Calculated properties

HSE06 run on WAl (space group Pm-3m) (remark: doubtful: it includes the strain energy of another functional's geometry) finished: energy relative to the P4/nmm structure = 573.1 meV/atom
r2SCAN+D3(BJ) run on InBi (space group F-43m, no. 216) (remark: doubtful) finished: energy relative to the P4/nmm structure = -29.74 meV/atom
PET-MAD-S 1.6 (machine-learned potential) run on LuSeF (space group P-6m2, no. 187) finished: energy relative to the P4/nmm structure = -7.82 meV/atom
RPA@r2SCAN run on IrB (space group Cmcm, no. 63) (remark: doubtful: it includes the strain energy of another functional's geometry) finished: energy relative to the P4/nmm structure = -12.42 meV/atom